We ran r2SCAN on tetragonal Mg₄MoPt₁₅ (P4/mmm, no. 123) and found that its average Bader charge of Mg is 1.66 e, its average Bader charge of Mo is 1.30 e and its average Bader charge of Pt is -0.53 e.
We ran r2SCAN on Ag2CuInSe4 (I-42m) and found that its interband part of Im ε(ω) at a photon energy of 0.5 eV is 31, its interband part of Im ε(ω) at a photon energy of 0.75 eV is 24, its interband part of Im ε(ω) at a photon energy of 1 eV is 15, its interband part of Im ε(ω) at a photon energy of 1.25 eV is 12, its interband part of Im ε(ω) at a photon energy of 1.5 eV is 6.0 and its interband part of Im ε(ω) at a photon energy of 2 eV is 3.8.
When Ac3SiSe2 (Immm) is calculated with r2SCAN+rVV10, the Re εr at 633 nm wavelength is 4.0 and the imaginary part of the dielectric constant at a wavelength of 633 nm is 5.1.
When tetragonal Ba₄CuGa₄ (P4₂/nmc, no. 137) is calculated with r2SCAN, the intraband plasma frequency is 1.24 eV, the root-mean-square Fermi velocity is 2.83 ×10⁵ m/s, the product of electrical resistivity ρ and carrier mean free path λ is 99.0 ×10⁻¹⁶ Ω m², the lowest Drude plasma frequency is 1.15 eV, the largest principal plasma frequency is 1.41 eV and the best-axis ρλ is 82.7 ×10⁻¹⁶ Ω m².
We ran r2SCAN on monoclinic AgGa₂O₂(AsO₄) (C2/c, no. 15) and found that its mean Bader basin volume V_Bader of Ag is 20.1 Å3, its mean Bader basin volume V_Bader of Ga is 8.1 Å3, its mean Bader basin volume V_Bader of As is 7.8 Å3 and its mean Bader basin volume V_Bader of O is 14.9 Å3.
We ran r2SCAN+rVV10 on NaGeVS3 (P21/m) and found that its convex hull distance ΔE_hull is 36 meV/atom, its E_coh is 4.23 eV/atom and its crystal density is 3.36 g/cm3.
When trigonal NiAuBi₂ (P-3m1, no. 164) is calculated with r2SCAN, the hyperbolic spectral bandwidth Δ(ħω) is 0.00 eV and the average interband contribution to Im(ε) in the 800–2500 nm range is 55.
We ran r2SCAN on orthorhombic LuNiAl₄ (Cmcm, no. 63) and found that its average volume per atom is 16.5 Å^3/atom.
We ran r2SCAN shifted to the HSE06 gap on monoclinic Na₂BiScO₄ (P2/m, no. 10) and found that its direct absorption onset at α = 1 μm⁻¹ is 3.52 eV, its calculated offset of the absorption onset above the band gap is 0.36 eV, its direct absorption onset at α = 10 μm⁻¹ is 4.20 eV, its direct-transition absorption coefficient α(589 nm) is 0.00 per μm and its ideal solar cell efficiency for a 0.5 μm thick absorber with direct absorption only is 1.1 %.
We ran r2SCAN on rhombohedral La₂CuZnO₆ (R-3, no. 148) and found that its interband part of Im ε(ω) at a photon energy of 3 eV is 2.2 and its interband part of Im ε(ω) at a photon energy of 5 eV is 0.80.
When monoclinic Cs₃VO₂(SO₄)₂ (P2/c, no. 13) is calculated with r2SCAN, the crystal density is 3.52 g/cm3.
We ran r2SCAN shifted to the HSE06 gap on tetragonal Nd₄Re₂O₁₁ (P4₂/n, no. 86) and found that its n∞ is 2.39, its electronic dielectric constant is 5.71, its index of refraction at 589 nm is 2.50, its Δn(λ → ∞) is 0.071, its 589 nm birefringence is 0.213 and its direct absorption onset at α = 1 μm⁻¹ is 1.68 eV.